Compound & Symmetry & Case & Theory & Remark & Work function [eV] \\
\hline
Pd$_2$ZrMg (110) surface & P4/mmm & film thickness 9.1 Å & DFT-LDA & - & 4.15 \\
D019 Fe$_3$Ge (10-11) surface & P6$_3$/mmc & film thickness 6.0 Å & optPBE-vdW & - & 4.46 \\
AlIn$_3$N$_3$P (010) surface & Cm & film thickness 3.6 Å & r2SCAN meta-GGA & - & 4.44 \\
AlHf$_4$C$_2$Te (11-20) surface & P-6m2 & film thickness 8.4 Å & v2-sregTM & - & 3.73 \\
Pd2NiAu3Sn6 & C2/m & (110) surface, 4.0 Å film & r2SCAN meta-GGA & - & 4.36 \\
VTa2NbC4 & R3m & (11-20) surface, 6.2 Å film & HSE06 hybrid DFT & - & 4.19 \\
CrTi$_4$Ge$_3$ (101) surface & I4/mcm & film thickness 8.8 Å & r2SCAN meta-GGA & - & 3.92 \\
InCu$_2$Mg & - & slab cut parallel to the (110) plane, thickness ~11 Å, Ag replacing the outermost Cu atoms & DFT (PBEsol) & - & 4.32 \\
PdRh (0001) surface & P-3m1 & film thickness 8.9 Å & r²SCAN+SOC & - & 5.09 \\
GaZr$_2$Y & - & slab cut parallel to the (110) plane, film thickness ~8 Å, plane indexed on the ordered lattice & HSE06 hybrid DFT & - & 3.07 \\
Hf5MnRh4 & P4/mmm & (101) surface, 9.4 Å film & DFT-LDA & - & 3.53 \\
Pd$_2$Nb (110) surface & I4/mmm & film thickness 7.1 Å & HSEsol & - & 4.72 \\
ordered GaP$_{0.8}$Sb$_{0.2}$ (100) surface & I-4 & film thickness 4.4 Å & HSE06 hybrid DFT & - & 4.41 \\
CuNi$_3$ (010) surface & C2/m & film thickness 6.2 Å & DFT (PBEsol) & - & 4.68 \\
HfTaSe & P4/nmm & sheet, 3 layers & rVV10 & - & 4.19 \\
Co$_2$MoTi$_3$ & - & slab cut parallel to the (101) plane, parent-cubic {310} orientation, thickness of about 9 Å, with replacement of the outermost cobalt by iridium & DFT-LDA & doubtful & 3.84 \\
Au$_4$RhY$_5$ (110) surface & P4/mmm & film thickness 10.0 Å & vdW-DF & - & 2.71 \\
ZnMn$_2$Zr$_3$ (110) surface & P4/mmm & film thickness 9.0 Å & r2SCAN meta-GGA & - & 4.07 \\
InZnPt & - & slab cut parallel to the (110) plane, thickness ~11 Å, Ga replacing the outermost In atoms & r2SCAN meta-GGA & doubtful: the k-mesh, or the interpolation on it, may be too coarse & 4.40 \\
Mo$_8$W$_2$Ta (110) surface & C2/m & film thickness 8.3 Å & DFT-LDA & - & 4.41 \\
SnZnCa (10-10) surface & P6$_3$mc & film thickness 4.0 Å & r2SCAN meta-GGA & - & 3.46 \\
AgAuZr$_4$ (101) surface & P4/mmm & film thickness 12.5 Å & DFT (PBEsol) & - & 3.40 \\
Ni$_2$Pd$_4$Ge$_2$Si (010) surface & Amm2 & film thickness 16.3 Å & DFT-LDA & - & 4.93 \\
Sn$_2$Au$_2$CuAg (010) surface & Cmme & film thickness 13.3 Å & r²SCAN+D3(BJ)+SOC & - & 4.60 \\